Simulation summary

interstitial oxygen near the interface between SiO2 and Si(110), 0.3 Å into the Si from interface 1, bonded to 3 Si at charge +2, bonded to 2 Si at charge 0 | HSE06 (remark: one site in one model; a metastable level; its depth differs with its charge; this method missed its lab check) | thermodynamic charge-state transition energy (+2/+1) from the top of the silicon valence band 0.15 eV | (+2/+1) charge transition level below the CBM of Si 0.98 eV | trap energy ET − EV for the +2/+1 transition, with respect to the a-SiO2 valence band 3.68 eV | energy from the +2/+1 transition level up to the amorphous SiO2 CBM 3.79 eV
Si dangling bond (backed by three Si) near the interface of HfO2/SiO2 on Si(001) (model 2), 0.8 Å into the Si from interface 1, the upper (001) face of Si against SiO2 | r2SCAN (remark: one site in one model; one charge is only metastable; the same calculation in HSE06 failed its lab check) | thermodynamic charge-state transition energy (+1/0) from the top of the silicon valence band -0.07 eV